According to r²SCAN+rVV10, with polar phonons by Feynman's polaron, Li2PbSe2 [P-3m1] has an electron large-polaron effective mass of 0.339 m_0 and a phonon-renormalized hole mass (Fröhlich polaron) of 0.710 m_0. According to r²SCAN+rVV10, with polar phonons by Feynman's polaron, Sr2MgP2 [Ibam, #72] has an electron large-polaron effective mass of 0.491 m_0 and a phonon-renormalized hole mass (Fröhlich polaron) of 0.651 m_0. According to r²SCAN, with polar phonons by Feynman's polaron, YAu3F6 [P-31m, #162] has an electron large-polaron effective mass of 1.634 m_0 and a phonon-renormalized hole mass (Fröhlich polaron) of 1.781 m_0.